Computed values

Compound  Symmetry  System  Functional  Remark  Result
alpha-quartz silica  -  Sn on the Si site neighboring the Na interstitial, lowest formation energy configuration for each q  HSE06  the supercell may bias an open shell's anisotropy; depends on the cell's size; not checked against measurements  ε(+1/0) − E_VBM at ΔV/V = -1.5% (hydrostatic) 4.859 eV; ε(+1/0) − E_VBM at ΔV/V = +1.5% (hydrostatic) 4.751 eV; thermodynamic transition level ε(+1/0) relative to the valence band maximum under -2% biaxial strain in the (001) plane 4.890 eV; thermodynamic transition level ε(+1/0) relative to the valence band maximum under +2% biaxial strain in the (001) plane 4.710 eV; CTL (+1/0) from the valence band edge at -1% strain, [100] uniaxial loading, most favourable orientation 4.853 eV; CTL (+1/0) from the valence band edge at +1% strain, [100] uniaxial loading, most favourable orientation 4.757 eV
β-gallium oxide  -  Cl on the O site neighboring Zn on the Ga site, lowest formation energy configuration for each q  HSE06  the supercell may bias an open shell's anisotropy; not checked against measurements  ε(+1/0) − E_VBM at ΔV/V = -1.5% (hydrostatic) 0.504 eV; ε(+1/0) − E_VBM at ΔV/V = +1.5% (hydrostatic) 0.578 eV; thermodynamic transition level ε(+1/0) relative to the valence band maximum under +2% biaxial strain in the (001) plane 0.617 eV; Fermi level above E_V at which the stable charge state changes between +1 and 0, at -1% strain under uniaxial stress along [100] 0.496 eV; Fermi level above E_V at which the stable charge state changes between +1 and 0, at +1% strain under uniaxial stress along [100] 0.587 eV
baddeleyite-type hafnium oxide  -  N on the O site neighboring Nb on the Hf site, lowest formation energy configuration for each q  HSE06  the supercell may bias an open shell's anisotropy; its two charges lie on unlike sites or axes; not checked against measurements  ε(0/-1) − E_VBM at ΔV/V = -1.5% (hydrostatic) 4.383 eV; ε(0/-1) − E_VBM at ΔV/V = +1.5% (hydrostatic) 4.270 eV; thermodynamic transition level ε(0/-1) relative to the valence band maximum under -2% biaxial strain in the (001) plane 4.559 eV; thermodynamic transition level ε(0/-1) relative to the valence band maximum under +2% biaxial strain in the (001) plane 4.134 eV; Fermi level above E_V at which the stable charge state changes between 0 and -1, at -1% strain under uniaxial stress along [100] 4.384 eV; Fermi level above E_V at which the stable charge state changes between 0 and -1, at +1% strain under uniaxial stress along [100] 4.251 eV
4H-SiC  P63mc  Ti on Si's site next to interstitial O, in its lowest form at each charge  HSE06  not checked against measurements  ε(0/-2) − E_VBM at ΔV/V = -1.5% (hydrostatic) 2.580 eV; ε(0/-2) − E_VBM at ΔV/V = +1.5% (hydrostatic) 2.580 eV; thermodynamic transition level ε(0/-2) relative to the valence band maximum under -2% biaxial strain in the (001) plane 2.649 eV; thermodynamic transition level ε(0/-2) relative to the valence band maximum under +2% biaxial strain in the (001) plane 2.333 eV; CTL (0/-2) from the valence band edge at -1% strain, [100] uniaxial loading, most favourable orientation 2.557 eV; CTL (0/-2) from the valence band edge at +1% strain, [100] uniaxial loading, most favourable orientation 2.521 eV
w-aluminum nitride  -  S on the N site neighboring Si on the Al site, lowest formation energy configuration for each q  HSE06  not checked against measurements  ε(+1/0) − E_VBM at ΔV/V = -1.5% (hydrostatic) 4.336 eV; ε(+1/0) − E_VBM at ΔV/V = +1.5% (hydrostatic) 4.244 eV; thermodynamic transition level ε(+1/0) relative to the valence band maximum under -2% biaxial strain in the (001) plane 4.515 eV; thermodynamic transition level ε(+1/0) relative to the valence band maximum under +2% biaxial strain in the (001) plane 4.033 eV; CTL (+1/0) from the valence band edge at -1% strain, [100] uniaxial loading, most favourable orientation 4.312 eV; CTL (+1/0) from the valence band edge at +1% strain, [100] uniaxial loading, most favourable orientation 4.232 eV
HfSiO4  I41/amd  Al on Si's site next to P on Si's site, in its lowest form at each charge  HSE06  the supercell may bias an open shell's anisotropy; not checked against measurements  ε(+1/0) − E_VBM at ΔV/V = -1.5% (hydrostatic) 0.407 eV; ε(+1/0) − E_VBM at ΔV/V = +1.5% (hydrostatic) 0.434 eV; thermodynamic transition level ε(+1/0) relative to the valence band maximum under -2% biaxial strain in the (001) plane 0.382 eV; thermodynamic transition level ε(+1/0) relative to the valence band maximum under +2% biaxial strain in the (001) plane 0.444 eV; CTL (+1/0) from the valence band edge at -1% strain, [100] uniaxial loading, most favourable orientation 0.446 eV; CTL (+1/0) from the valence band edge at +1% strain, [100] uniaxial loading, most favourable orientation 0.463 eV
cubic boron nitride  -  Be on the B site neighboring the H interstitial, lowest formation energy configuration for each q  HSE06  the pair may not be bound; not checked against measurements  ε(0/-2) − E_VBM at ΔV/V = -1.5% (hydrostatic) 5.078 eV; ε(0/-2) − E_VBM at ΔV/V = +1.5% (hydrostatic) 4.972 eV; thermodynamic transition level 0/-2 above the valence band edge for -2% biaxial strain on (001), in the most stable defect orientation 5.064 eV; thermodynamic transition level 0/-2 above the valence band edge for +2% biaxial strain on (001), in the most stable defect orientation 4.749 eV; CTL (0/-2) from the valence band edge at -1% strain, [110] uniaxial loading, most favourable orientation 5.007 eV; CTL (0/-2) from the valence band edge at +1% strain, [110] uniaxial loading, most favourable orientation 4.950 eV
rutile SnO2  P42/mnm  Rh on Sn's site, in its lowest form at each charge  HSE06  the supercell may bias an open shell's anisotropy; not checked against measurements  ε(0/-1) − E_VBM at ΔV/V = -1.5% (hydrostatic) 2.266 eV; ε(0/-1) − E_VBM at ΔV/V = +1.5% (hydrostatic) 2.151 eV; thermodynamic transition level ε(0/-1) relative to the valence band maximum under -2% biaxial strain in the (001) plane 2.338 eV; thermodynamic transition level ε(0/-1) relative to the valence band maximum under +2% biaxial strain in the (001) plane 2.097 eV; Fermi level above E_V at which the stable charge state changes between 0 and -1, at -1% strain under uniaxial stress along [100] 2.222 eV; Fermi level above E_V at which the stable charge state changes between 0 and -1, at +1% strain under uniaxial stress along [100] 2.197 eV
wurtzite gallium nitride  #186  Ca on the Ga site neighboring Mg on the Ga site, lowest formation energy configuration for each q  HSE06  the pair may not be bound; not checked against measurements  ε(-1/-2) − E_VBM at ΔV/V = -1.5% (hydrostatic) 1.322 eV; ε(-1/-2) − E_VBM at ΔV/V = +1.5% (hydrostatic) 1.292 eV; thermodynamic transition level ε(-1/-2) relative to the valence band maximum under -2% biaxial strain in the (001) plane 1.266 eV; thermodynamic transition level ε(-1/-2) relative to the valence band maximum under +2% biaxial strain in the (001) plane 1.204 eV; CTL (-1/-2) from the valence band edge at -1% strain, [100] uniaxial loading, most favourable orientation 1.264 eV; CTL (-1/-2) from the valence band edge at +1% strain, [100] uniaxial loading, most favourable orientation 1.278 eV
HZO (HfZrO4)  #7  Al on the Hf site neighboring Ta on the Hf site, ordered alloy, lowest-energy configuration for each charge state  HSE06  the supercell may bias an open shell's anisotropy; not checked against measurements  ε(+1/0) − E_VBM at ΔV/V = -1.5% (hydrostatic) 0.901 eV; ε(+1/0) − E_VBM at ΔV/V = +1.5% (hydrostatic) 0.924 eV; thermodynamic transition level ε(+1/0) relative to the valence band maximum under -2% biaxial strain in the (001) plane 0.937 eV; thermodynamic transition level ε(+1/0) relative to the valence band maximum under +2% biaxial strain in the (001) plane 0.875 eV; Fermi level above E_V at which the stable charge state changes between +1 and 0, at -1% strain under uniaxial stress along [100] 0.922 eV; Fermi level above E_V at which the stable charge state changes between +1 and 0, at +1% strain under uniaxial stress along [100] 0.902 eV